Computed values

DFT (r2SCAN) run on (312) AgInI2 surface (I4/mcm) finished: surface energy per unit area = 0.12 J m-2
r2SCAN+U run on ZnNi2ZrO5 (Pc) finished: formation energy per atom = -2.15 eV/atom
r2SCAN+rVV10 run on BiScSe3 (Pnma) finished: net magnetization = 0.00 μB/atom
DFT (r2SCAN) run on HfAl3Si (Immm) finished: calculated band-gap energy = 0.00 eV
DFT (r2SCAN) run on Fe2Co (P4/mmm) finished: crystal density = 8.23 g/cm³, formation energy with respect to competing phases = 1 meV/atom, cohesive energy = 4.85 eV/atom, density of states at the Fermi level = 0.38 per eV per atom
an independent-particle absorption spectrum (r2SCAN, shifted to G0W0's gap) run on Ba2GeTe2Se2 (P21/m), gap: G0W0, wavelength: 480, thickness: 500 finished: calculated blueshift of the optical absorption onset from the electronic band gap = 0.46 eV, optical constant n at 480 nm = 2.85, birefringence value (Δn) at λ = 480 nm = 0.447
r2SCAN+U run on Co3MnF12 (C2/c) finished: crystal density = 3.98 g/cm³, formation energy with respect to competing phases = 20 meV/atom
r2SCAN+U run on ZnCo4Fe6GeO16 (Cm) finished: formation energy per atom = -1.60 eV/atom
DFT (r2SCAN) run on AlV14N15 (R-3m) finished: formation energy per atom = -1.34 eV/atom
DFT (r2SCAN) run on Nb2WO8 (Cm) finished: formation energy per atom = -2.67 eV/atom
r2SCAN+U run on α-copper(II) orthovanadate finished: calculated Eg^dir = 1.83 eV
r2SCAN+rVV10 run on MnFeSe2I (C2/m) finished: formation energy per atom = -0.50 eV/atom
DFT (r2SCAN) run on SrIn2Ge6As2 (P-3m1) finished: V/N = 25.3 Å³ per atom
DFT (r2SCAN) run on IrO3 (Fd-3m), (211) surface finished: surface energy per unit area = 0.64 J m-2
DFT (r2SCAN) run on Co5Si3 (P63/mcm) finished: V/N = 10.9 Å³ per atom
DFT (r2SCAN) run on CrSi3 (P2/c) finished: net magnetization = 0.00 μB/atom
DFT (r2SCAN) run on (107) ordered Sn0.8Ge0.2 surface (Imma) finished: work function Φ = 4.58 eV
DFT (r2SCAN) run on CuRuO3 (Cmmm) finished: net magnetization = 0.00 μB/atom
DFT (r2SCAN) run on LuAl3O6 (Pna21) finished: V/N = 10.1 Å³ per atom
DFT (r2SCAN) run on Y2MgO4 (Fd-3m) finished: V/N = 14.3 Å³ per atom
r2SCAN+U+rVV10 run on CrWO2Cl4 (C2/m) (remark: the magnetic order is undecided) finished: largest site-resolved magnetic moment = 2.36 μB, μ_0M_s = 0.31 T, min(E_non-FM) − EFM = 0.0 meV per magnetic atom
DFT (r2SCAN) run on Ti4N (Cmmm), (010) surface finished: work function Φ = 3.87 eV
r2SCAN+DMFT at 600 K with a fixed double counting, paramagnetic run on ThCo2Si2 (I4/mmm), double counting: fixed, bands: r2scan, kelvin: 600 finished: DMFT-calculated electronic gap of the paramagnet = 0.0 eV, largest persistent on-site moment along one axis in the paramagnetic DMFT solution = 0.35 μB, largest DMFT instantaneous on-site magnetic moment (z component) = 1.37 μB
derived from AFQMC on cohesion (with the RPA's size correction) run on Ag2CuAsS4 (I-42m) finished: correlation part of the cohesive energy = 1.89 eV/atom
r2SCAN+U+rVV10 run on NiW2O7 (P2/c) finished: net magnetization = 0.00 μB/atom
DFT (r2SCAN) run on ScZn2Ga (Pnma) finished: formation energy per atom = -0.41 eV/atom
r2SCAN+rVV10 run on Cu2Hg2O5 (P-1) finished: net magnetization = 0.00 μB/atom
r2SCAN+U run on CuRh2O4 (Pnma) finished: E(lowest collinear) − E(spin spiral) = 0.0 meV per magnetic atom, spin-spiral rotation angle per unit length = 0 ° per nm, departure from collinearity between the closest mutually rotated neighbouring moments in the spiral = 0.00 degrees
r2SCAN+U run on MoSbO4 (I41md) finished: elastic shear modulus = 84 GPa, Young's modulus E = 222 GPa
DFT (r2SCAN) run on YCoNi4 (F-43m) finished: V/N = 13.2 Å³ per atom
DFT (r2SCAN) run on YGeO3 (P-31m) finished: crystal density = 4.36 g/cm³, formation energy with respect to competing phases = 180 meV/atom, cohesive energy = 5.96 eV/atom
DFT (r2SCAN) run on Rh2Pt3Zn3 (Pmmm) finished: formation energy per atom = -0.38 eV/atom